{"formula": "SrB2PtO6", "sg": "R-3", "case": "pressure: 6 GPa", "xc": "revPBE0", "calculated energy band gap [eV]": 4.90}
{"formula": "La2Ag3Al", "sg": "Cm", "xc": "PET-OMat-S (machine-learned potential)", "softest optical mode frequency at q = 0 (negative if unstable) [1/cm]": 53.53}
{"formula": "NbO2", "sg": "Pa-3", "xc": "r2SCAN", "remark": "without LO-TO splitting", "maximum zone-center phonon frequency (no LO-TO splitting) [1/cm]": 544}
{"formula": "Cu2CdSiSSe3", "sg": "Cm", "xc": "PBE0", "V/N [Å^3/atom]": 21.8}
{"formula": "V6PdSb", "sg": "Pm-3", "xc": "LDA", "net magnetization [μB/atom]": 0.00}
{"formula": "BaCuO2", "sg": "Cmmm", "xc": "r2SCAN", "unit-cell edge length a [angstrom]": 5.608, "lattice parameter b [angstrom]": 5.611, "length of lattice vector c [angstrom]": 3.831, "density ρ [g cm⁻³]": 6.416, "mean nearest-neighbour distance [angstrom]": 2.177, "mean bond length at the Cu site for 4-fold coordination [angstrom]": 1.983}
{"formula": "InGaSb2Se2Te4", "sg": "Pm", "xc": "SevenNet-l3i5 (machine-learned potential)", "remark": "doubtful: it includes the strain energy of another functional's geometry", "energy of mixing ΔE_mix (reference states: InSbSeTe2 and GaSbSeTe2, both in space group R3m) [meV/atom]": 14.41}
{"formula": "Ca4N2ClI", "sg": "R-3m", "case": "biaxial ε∥ = +2.4%, (11-20) plane", "xc": "r²SCAN+D4", "strain energy [meV/atom]": 9.187, "average in-plane normal stress (+ tensile, − compressive) [GPa]": 2.849}
{"formula": "Ag2B2SeTe3", "sg": "C2", "case": "(001) in-plane biaxial strain of +3%, no out-of-plane cell relaxation", "xc": "r2SCAN", "softest optical mode frequency at q = 0 (negative if unstable) [1/cm]": 28.55, "orientationally averaged electronic relative permittivity εr,∞": 9.731, "isotropically averaged refractive index n(λ → ∞)": 3.119}
{"formula": "In2AlP2As", "sg": "Cm", "case": "pressure: 1.5 GPa", "xc": "HSE06", "longest In–neighbour distance in the first coordination sphere [angstrom]": 2.645, "dilatation ΔV/V [%]": -1.999}
{"formula": "AlBN2", "sg": "R3m", "case": "pressure: 20 GPa", "xc": "LDA", "calculated energy band gap [eV]": 2.80}
{"formula": "AlIn3O6", "sg": "R3", "xc": "HSE06", "calculated smallest valence-to-conduction band gap at the same k-point [eV]": 3.498}